[r2SCAN+rVV10] a-SiO2 with an OH site density of 4.1 sites/nm², reaction CoCp(CO)2 → Co(C5H5)(CO)* + CO (CoCp(CO)2 = dicarbonyl(cyclopentadienyl)cobalt) at a full inhibitor layer of bis(dimethylamino)dimethylsilane (bound by SiMe2(NMe2)2 + H* → SiC4H12N* + C2H7N; 2.1 per nm²), lateral cell area: 1.45 nm² (remark: its electronic state is in doubt; one patch of a glass that a learned potential made; the slab has a lower form): interatomic distance between the reacting cobalt and oxygen atoms at the transition state = 2.10 Å, interatomic distance between the reacting cobalt and carbon atoms at the transition state = 2.53 Å